Within DFT-PBEsol, Se-site As in a sheet of Al2TeSe (on 1 of 9 sublattice sites) is found to have a net spin moment of the cell of 1 μB and a largest spin moment on one atom of 0.196 μB. Within r2SCAN+rVV10, a neutral Al vacancy (site 3 of 4) in Al4Se3S (P3m1) (32-site supercell) (remark: doubtful: the moment doesn't fit the electron count, so bands are partly filled on this k-mesh) is found to have a net spin moment of the cell of 0.556 μB and a largest spin moment on one atom of 0.036 μB. C-site N (site 3 of 3) in 6H-carborundum (P6_3mc) (on 1 of 24 sublattice sites) was studied in DFT-r2SCAN (remark: doubtful), where its net spin moment of the cell equals 0.290 μB and its largest spin moment on one atom equals 0.018 μB. Within HSE06@PBE, a neutral B vacancy in CsBC7 (Amm2) (36-site supercell) is found to have a net spin moment of the cell of 1 μB and a largest spin moment on one atom of 0.207 μB. Within DFT-r2SCAN, vanadium-site Ti in TaVO5 (Pnma) (on 1 of 4 sublattice sites) (remark: doubtful) is found to have a net spin moment of the cell of 0.500 μB and a largest spin moment on one atom of 0.084 μB. S substituting for Cl in CaCdPCl (Pmm2) (25% S) was studied in DFT-PBE (remark: doubtful), where its net spin moment of the cell equals 0.140 μB and its largest spin moment on one atom equals 0.012 μB. Within SCAN, Si-site P (next to 4 Si) in SnSi3 (R3m) (on 1 of 21 sublattice sites) (remark: doubtful: the moment doesn't fit the electron count, so bands are partly filled on this k-mesh) is found to have a net spin moment of the cell of 0.555 μB and a largest spin moment on one atom of 0.023 μB. Within DFT-PBEsol, a neutral W vacancy (next to 3 S and 3 Se) in W2SSe3 (P3m1) (24-site supercell) (remark: doubtful) is found to have a net spin moment of the cell of 0.158 μB and a largest spin moment on one atom of 0.021 μB. A neutral In vacancy (site 1 of 2) in In2Al3Sb5 (Cm) (30-site supercell) was studied in PBE+D3(BJ) (remark: doubtful: the moment doesn't fit the electron count, so bands are partly filled on this k-mesh), where its net spin moment of the cell equals 0.760 μB and its largest spin moment on one atom equals 0.269 μB. Within PBE+D3, a neutral N-on-Se antisite in ZnN2H4Se (P21) (32-atom cell) is found to have a net spin moment of the cell of 1 μB and a largest spin moment on one atom of 0.288 μB. A neutral F vacancy in B1 lithium fluoride (32-site supercell) was studied in DFT-PBE, where its net spin moment of the cell equals 1 μB and its largest spin moment on one atom equals 0.017 μB. S-site As (next to 1 Cd and 3 Zn) in CdZn2S3 (P3m1) (3.7% As-doped) was studied in DFT (LDA) (remark: doubtful), where its net spin moment of the cell equals 0.282 μB and its largest spin moment on one atom equals 0.107 μB. N-site Si in hexagonal indium(III) nitride (on 1 of 18 sublattice sites) was studied in DFT-r2SCAN, where its net spin moment of the cell equals 1.074 μB and its largest spin moment on one atom equals 0.172 μB. Within DFT-r2SCAN, a neutral Mg vacancy in pyrite-type magnesium dioxide (24-site supercell) is found to have a net spin moment of the cell of 2 μB and a largest spin moment on one atom of 0.184 μB. Within PBE+D3(BJ), N-site O (site 2 of 2) in B3N2P (R32) (on 1 of 12 sublattice sites) (remark: doubtful) is found to have a net spin moment of the cell of 0.337 μB and a largest spin moment on one atom of 0.019 μB. Within DFT (LDA), a neutral H interstitial in CaS (I4/mmm) (under -1.5% of biaxial strain in the (001) plane, 32-atom cell) is found to have a net spin moment of the cell of 1 μB and a largest spin moment on one atom of 0.263 μB. A neutral Al vacancy in GaAlP2 (P3m1) (36-atom cell) was studied in DFT-r2SCAN (remark: doubtful: the moment doesn't fit the electron count, so bands are partly filled on this k-mesh), where its net spin moment of the cell equals 1.222 μB and its largest spin moment on one atom equals 0.274 μB. A neutral Al vacancy (site 1 of 4) in Al4As3Sb (P3m1) (32-site supercell) was studied in DFT-PBEsol (remark: doubtful: the moment doesn't fit the electron count, so bands are partly filled on this k-mesh), where its net spin moment of the cell equals 0.783 μB and its largest spin moment on one atom equals 0.152 μB. A neutral Hf vacancy in hafnium zirconate (HfZrO4) (P-4m2) (24-site supercell) was studied in AM05, where its net spin moment of the cell equals 4 μB and its largest spin moment on one atom equals 0.658 μB. In8O11N (P1) (middle pair) was studied in DFT-r2SCAN, where its net spin moment of the cell equals 2 μB and its largest spin moment on one atom equals 0.676 μB. Cl-site Se (site 1 of 2) in Na4Cl3Br (Immm) (doped with 16.7% selenium and biaxially strained by -0.75% in the (100) plane) was studied in DFT-PBEsol (remark: doubtful), where its net spin moment of the cell equals 1 μB and its largest spin moment on one atom equals 0.761 μB. Ga substituting for Sn in SnSi2O6 (C2) (1 in 4) was studied in PBEsol+D3(BJ), where its net spin moment of the cell equals 1 μB and its largest spin moment on one atom equals 0.147 μB. N substituting for S in zinc-blende ZnS (F-43m) (25% N) was studied in rSCAN (remark: doubtful), where its net spin moment of the cell equals 0.310 μB and its largest spin moment on one atom equals 0.041 μB. Within DFT-PBE, a neutral Li interstitial in Li5VP2O9 (I4/mcm) (34-atom cell) is found to have a net spin moment of the cell of 5 μB and a largest spin moment on one atom of 1.767 μB.